zinc-blende gallium monophosphide, Pt incorporated on the Ga sublattice, charge -2, spin 1/2, about Cs symmetry | DD-PBE0 on HSE06 geometries | summed spin population Σρ(Ga) 0.15 electrons | summed spin population Σρ(P) 0.47 electrons | summed spin population Σρ(Pt) 0.38 electrons